Computed values

Calculations on HfTaSnS6 (space group Cm) with rev-vdW-DF2 yield a density of 5.702 g/cm³, a mean distance to the nearest neighbour of 2.501 Å, a lattice constant a of 13.19 Å, a lattice constant b of 3.541 Å, a lattice constant c of 8.604 Å and a β of the conventional cell of 103.7 °. As measured, NpAsTe (P4/nmm) has a = 4.23, c = 8.982 Å (ZrSiS type). Calculations on NpAsTe (space group P4/nmm) with DFT-PBEsol yield a density of 10.25 g/cm³, a mean distance to the nearest neighbour of 2.961 Å, a lattice constant a of 4.049 Å, a lattice constant c of 8.688 Å and a mean distance from the Te site to its 5 nearest neighbours of 3.098 Å. With DFT-HSE06, we obtain for In2Ga2BAs5 (space group C2) a density of 5.482 g/cm³, a mean distance to the nearest neighbour of 2.412 Å, a lattice constant a of 5.616 Å, a lattice constant b of 29.02 Å, a lattice constant c of 5.610 Å and a β of the conventional cell of 90.04 °. Calculations on Nb₃MoN₂ (space group P3m1) with DFT-r2SCAN yield a density of 8.354 g/cm³, a mean distance to the nearest neighbour of 2.149 Å, a lattice constant a of 3.114 Å, a lattice constant c of 9.532 Å and a mean distance from the Nb site to its 3 nearest neighbours of 2.162 Å. Calculations on La2Rh4IrAs3 (space group P-4m2) with DFT-PBEsol yield a density of 10.09 g/cm³, a mean distance to the nearest neighbour of 2.612 Å, a lattice constant a of 4.250 Å, a lattice constant c of 10.07 Å and a mean distance from the Ir site to its 4 nearest neighbours of 2.483 Å. With DFT-r2SCAN, we obtain for ordered GeS₀.₆₂₅Se₀.₁₂₅Te₀.₂₅ (space group P2/m) a density of 5.076 g/cm³, a mean distance to the nearest neighbour of 2.640 Å, a lattice constant a of 6.915 Å, a lattice constant b of 3.949 Å, a lattice constant c of 13.07 Å and a β of the conventional cell of 99.56 °. Calculations on Ba₂GaNbO₆ (space group Fm3̄m) with DFT-HSE06 yield a density of 6.808 g/cm³, a mean distance to the nearest neighbour of 2.165 Å, a lattice constant a of 8.043 Å and a mean distance from the Ba site to its 12 nearest neighbours of 2.844 Å. Calculations on SrAuGa (space group Pnma) with DFT-r2SCAN yield a density of 8.315 g/cm³, a mean distance to the nearest neighbour of 2.885 Å, a lattice constant a of 7.678 Å, a lattice constant b of 4.717 Å, a lattice constant c of 7.814 Å and a mean distance from the Sr site to its 16 nearest neighbours of 3.485 Å. With DFT-HSE06, we obtain for RbGaAsH (space group P63mc) a density of 4.133 g/cm³, a mean distance to the nearest neighbour of 2.128 Å, a lattice constant a of 4.095 Å, a lattice constant c of 12.79 Å and a mean distance from the Ga site to its first shell of neighbours of 1.640 Å. With r2SCAN+rVV10, we obtain for Ti₂NbSe₃Te₃ (space group P3m1) a density of 6.065 g/cm³, a mean distance to the nearest neighbour of 2.664 Å, a lattice constant a of 3.633 Å, a lattice constant c of 19.36 Å and a mean distance from the Ti site to its 6 nearest neighbours of 2.658 Å. Calculations on ordered Hf₀.₂₅Ti₁.₇₅BN (space group Cm) with DFT-r2SCAN yield a density of 6.120 g/cm³, a mean distance to the nearest neighbour of 1.982 Å, a lattice constant a of 6.356 Å, a lattice constant b of 6.093 Å, a lattice constant c of 8.731 Å and a β of the conventional cell of 100.5 °. With DFT-r2SCAN, we obtain for Zn₆SnSiNF (space group F4̄3m) a density of 6.176 g/cm³, a mean distance to the nearest neighbour of 2.264 Å, a lattice constant a of 8.505 Å and a mean distance from the Zn site to its 2 nearest neighbours of 2.126 Å. Calculations on Ti₃Cu (space group Pm3̄m) ((110) plane strained biaxially by -1%) with DFT-PBEsol yield a density of 5.757 g/cm³, a mean distance to the nearest neighbour of 2.742 Å, a shortest distance from Ti to its first shell of neighbours of 2.742 Å and a longest distance from Ti to its first shell of neighbours of 2.809 Å. Calculations on LiS (space group Fm3̄m) with DFT-r2SCAN yield a density of 2.075 g/cm³, a mean distance to the nearest neighbour of 2.499 Å, a lattice constant a of 4.998 Å and a shortest distance from Li to another atom of 2.499 Å. Calculations on CdSnZn₂O₄ (space group Imm2) with rev-vdW-DF2 yield a density of 5.477 g/cm³, a mean distance to the nearest neighbour of 2.066 Å, a lattice constant a of 5.647 Å, a lattice constant b of 5.690 Å, a lattice constant c of 8.037 Å and a mean distance from the Cd site to its 4 nearest neighbours of 2.250 Å. With DFT-HSE06, we obtain for ordered Sr₀.₅Ca₀.₅S₂ (space group P4/nbm) a density of 3.160 g/cm³, a mean distance to the nearest neighbour of 2.400 Å, a lattice constant a of 6.002 Å, a lattice constant c of 7.467 Å and a mean distance from the S site to its first shell of neighbours of 2.087 Å.